elemental silicon (Si), (Se_Si–V_Si) defect complex, charge +1, spin 1/2, about Cs symmetry, nucleus: Se with 3 Si at 2.43 to 2.44 Å, part of the defect, 3.9 Å from the atom with the most spin | r²SCAN on HSE06 geometries (remark: rough, as it's sensitive to the k-mesh; the isotropic part lacks core polarization; in a test radical the isotropic part was over 25% off the all-electron value) | isotropic ⁷⁷Se hyperfine coupling a 24.6 MHz | axial ⁷⁷Se hyperfine coupling b (A∥ = a + 2b) 0.62 MHz
monoclinic indium gallium zinc oxide (InGaZnO4) in No. 10, point defect Se_O, Ga and Zn ordered in rows, charge +3, spin 1/2, on the O site with 1 Ga and 3 In at a mean 2.15 Å, about C1 symmetry, nucleus: Se with 1 O at 1.84 Å, 2 In at 2.50 to 2.89 Å and 1 Ga at 2.63 Å, part of the defect and with the most spin | HSE06 (remark: this charge is never the stable one; the isotropic part lacks core polarization; in a test radical the isotropic part was over 25% off the all-electron value) | isotropic ⁷⁷Se hyperfine coupling a 753 MHz | axial ⁷⁷Se hyperfine coupling b (A∥ = a + 2b) 251 MHz